Computed values

With HSE06, we obtain for a neutral Nb-on-Zn antisite in Nb2Rh9Zn (space group P4/mmm) (48-atom cell, from the pure elements) (remark: doubtful: it includes the strain energy of another functional's geometry) a formation energy of -2.02 eV.
With HSE06, we obtain for a neutral Sn vacancy (site 1 of 3) in La2Ni3IrSn4 (space group P-4m2) (30-atom cell, from the pure elements) (remark: doubtful: it includes the strain energy of another functional's geometry) a formation energy of 2.58 eV.
Calculations on neutral interstitial helium in Ba₂ZrS₂Te₂ (space group I4/mmm) (35 atoms per supercell, pure elements as reference) with PET-OMat-S (machine-learned potential) yield a formation energy of 0.31 eV.
With HSE06, we obtain for a neutral Se vacancy (next to 3 Hg and 1 Mg) in Mg2HgZn2Se5 (space group Cm) (30-atom cell, from the pure elements) (remark: doubtful: it includes the strain energy of another functional's geometry) a formation energy of 1.94 eV.
With PBEsol+D3(BJ), we obtain for neutral interstitial lithium in Ga₂Al₄AsSb₅ (space group Pmm2) (24 atoms per supercell, pure elements as reference) (remark: doubtful: it includes the strain energy of another functional's geometry) a formation energy of -0.18 eV.
With HSE06, we obtain for neutral interstitial boron in ZrTaC₂ (space group R3̄m) (32 atoms per supercell, pure elements as reference) (remark: doubtful: it includes the strain energy of another functional's geometry) a formation energy of 3.10 eV.
With LDA, we obtain for a neutral bromine vacancy defect in Li₂PdBr₆ (space group P3̄1m) (27 atoms per supercell, pure elements as reference) (remark: doubtful: it includes the strain energy of another functional's geometry) a formation energy of 1.51 eV.
Calculations on a neutral gallium vacancy defect (site 5 of 6) in Ga₆N₂PAs₃ (space group P1) (24 atoms per supercell, pure elements as reference) with MACE-MPA-0 (machine-learned potential) yield a formation energy of 1.83 eV.
With PBEsol, we obtain for a neutral nickel vacancy defect (site 1 of 4) in Ni₇Ge₄ (space group P6̄m2) (33-site supercell, μ_Ni at the Ni-rich limit) a formation energy of 0.08 eV.
Calculations on a neutral Ca vacancy in CaMg2Cu4 (space group I4/mmm) (28-atom cell, from the pure elements) with r2SCAN yield a formation energy of 2.80 eV.
With r2SCAN, we obtain for a neutral N-on-Ge antisite in Zr3GeN2 (space group P63/mmc) (36-atom cell, from the pure elements) a formation energy of 0.98 eV.
Calculations on a neutral nitrogen vacancy defect (site 3 of 4) in HfZr₂N₂O₃ (space group Cm) (32 atoms per supercell, pure elements as reference) with PBEsol yield a formation energy of 4.34 eV.
Calculations on a neutral Cu-on-Rh antisite in RhCu2Al4 (space group Cmmm) (42-atom cell, from the pure elements) with mBEEF (remark: doubtful: it includes the strain energy of another functional's geometry) yield a formation energy of 2.25 eV.
Calculations on a neutral titanium antisite on the aluminum site in BaAl₂Ti₂O₈ (space group P3̄) (26 atoms per supercell, pure elements as reference) with HSE06 (remark: doubtful: it includes the strain energy of another functional's geometry) yield a formation energy of 1.26 eV.
Calculations on a neutral phosphorus vacancy defect in ordered In₀.₅Ga₀.₅P₀.₂₅Sb₀.₇₅ (space group P3m1) (32 atoms per supercell, pure elements as reference) with MS0 (remark: doubtful: it includes the strain energy of another functional's geometry) yield a formation energy of 2.37 eV.
Calculations on a neutral tellurium vacancy defect (site 3 of 4) in WMo₂VTe₈ (space group Pmm2) (24 atoms per supercell, pure elements as reference) with vdW-DF-cx (remark: doubtful: it includes the strain energy of another functional's geometry) yield a formation energy of 2.39 eV.
With SevenNet-0 (machine-learned potential), we obtain for a neutral cesium antisite on the rubidium site in Cs₂RbGaF₆ (space group Fm3̄m) (40 atoms per supercell, pure elements as reference) a formation energy of 0.32 eV.
Calculations on a neutral aluminum vacancy defect (site 2 of 4) in ordered AlP₀.₁₂₅As₀.₈₇₅ (space group R3) (64 atoms per supercell, pure elements as reference) with r2SCAN+D3(BJ) (remark: doubtful: it includes the strain energy of another functional's geometry) yield a formation energy of 3.48 eV.
Calculations on a neutral ruthenium vacancy defect in Ru₂CoAl₃ (space group P4/mmm) (24 atoms per supercell, pure elements as reference) with MS0 yield a formation energy of 1.74 eV.
With HSE06, we obtain for a neutral palladium vacancy defect (11-fold site) in MnPd₅As (space group P4/mmm) (28 atoms per supercell, pure elements as reference) (remark: doubtful: it includes the strain energy of another functional's geometry) a formation energy of 1.62 eV.
With PET-MAD-S 1.6 (machine-learned potential), we obtain for neutral interstitial hydrogen in ordered LaPd₂Ga₀.₅Al₁.₅ (space group C222) (30 atoms per supercell, pure elements as reference) (remark: doubtful: it relaxed to a cell whose proportions differ from the given one's by over 8%) a formation energy of -0.12 eV.
Calculations on neutral interstitial barium in BaAu₃Si (space group I4mm) (25 atoms per supercell, pure elements as reference) with HSE06 (remark: doubtful: it includes the strain energy of another functional's geometry) yield a formation energy of 2.45 eV.
With r2SCAN+rVV10, we obtain for a neutral tantalum antisite on the platinum site (site 1 of 2) in TaMoCo₄Pt₂ (space group Amm2) (32 atoms per supercell, pure elements as reference) (remark: doubtful: it includes the strain energy of another functional's geometry) a formation energy of 1.81 eV.
With r2SCAN+D3(BJ), we obtain for a neutral phosphorus vacancy defect (site 1 of 6) in ordered In₀.₆₂₅Ga₀.₃₇₅P₀.₇₅As₀.₂₅ (space group Pm) (32 atoms per supercell, pure elements as reference) a formation energy of 2.45 eV.